With QSGW, we obtain for monoclinic AlGaTe2 (Cm) a calculated bandgap energy of 2.6 eV.
Calculations on Ba8Bi3AsSe2 (P1) with r²SCAN yield a cell volume per atom of 40 Å³ per atom.
Calculations on rhombohedral CdHg4S5 (R3m) with HSE06+D3 yield a cell volume per atom of 25 Å³ per atom.
With r²SCAN, we obtain for the (10-12) facet of hexagonal BNTi2 (P63/mmc) a γ_surf of 2.6 J/m².
Calculations on orthorhombic Al3InSb4 (Pmc21) with r²SCAN yield a theoretical density of 4.61 g cm⁻³, a formation energy with respect to competing phases of 13 meV per atom and a cohesion energy of 3.17 eV atom⁻¹.
With r²SCAN, we obtain for the (01-11) facet of hexagonal La2O3 (P-3m1) (remark: about 0.5 eV more on a face of like energy) an electron affinity (semilocal DFT) of 1.04 eV and an ionization potential (semilocal DFT) of 5.25 eV. In experiments on La2O3 (P-3m1), the electron affinity is 1.9 eV.
Calculations on Ba2AlTaO6 (Fm-3m) with r2SCAN+rVV10 yield a net magnetic moment μ of 0.0 μ_B/atom.
Calculations on insoluble anhydrite (CaO4S) with r²SCAN yield a self-trapping energy EST of a hole of 0.80 eV and an energy of the self-trapped hole level above the valence band maximum of 2.23 eV.
With HSE06 with spin-orbit coupling, we obtain for hexagonal Bi3OTe3 (P63/m) a HSE06 energy gap without minus with spin-orbit interaction of 0.00 eV.
Calculations on the (116) facet of tetragonal CoSi2TcTh (I-4m2) (NM calculation) with r²SCAN yield a γ_surf of 1.8 J/m².
Calculations on orthorhombic CuRbSe (Pnma) with r2SCAN+rVV10 yield a net magnetic moment μ of 0.0 μ_B/atom.
Calculations on the (01-15) facet of rhombohedral Mg2Sb2Sr2Te (R-3m) with r2SCAN+rVV10 yield an ionisation energy of 4.1 eV.
With r²SCAN, we obtain for NaGdI4 (P2/m) a cell volume per atom of 42 Å³ per atom.
Calculations on orthorhombic GaIn5Pt3Rb (Pmmn) with r2SCAN+rVV10 yield a bulk modulus B0 of 43 GPa.
With r²SCAN, we obtain for cubic Al2Na3O12P3 (Ia-3d) a theoretical density of 3.49 g cm⁻³, a formation energy with respect to competing phases of 14 meV per atom and a cohesion energy of 5.42 eV atom⁻¹.
With HSE, we obtain for orthorhombic MnN2Zr (Pnma) a ΔHf of -1.2 eV atom⁻¹.
Calculations on trigonal C7Ta8Zr3 (P-3m1) with r²SCAN yield an intrinsic resistivity at 300 K of 16 μΩ cm.
Calculations on trigonal Al6Pd2Pt (P-3m1) with r²SCAN yield a bulk modulus B0 of 127 GPa.
Calculations on triclinic FFeN70W4 (P1) with HSE yield a calculated bandgap energy of 1.8 eV.
With r2SCAN+rVV10, we obtain for Tl3Si26 (P-3m1) a theoretical density of 3.63 g cm⁻³, a formation energy with respect to competing phases of 45 meV per atom and a total DOS at the Fermi energy of 0.07 per eV per atom.
Calculations on Ba2(BO3)I (P-3m1) with r2SCAN+U ΔSCF, scaled to measurement yield an estimated E_abs (Ce³⁺, lowest 4f→5d) of 3.55 eV.
Calculations on monoclinic Ca2MoO5 (C2) with HSE yield a calculated Eg^dir of 4.49 eV.
Calculations on a neutral vacant nitrogen site in monoclinic Hf3N6Y2 (C2/m) with r²SCAN yield a change in net spin moment caused by a single vacancy of 0.00 μB.
Calculations on orthorhombic Al4CO4 (Cmc21) with HSE yield a calculated bandgap energy of 5.2 eV.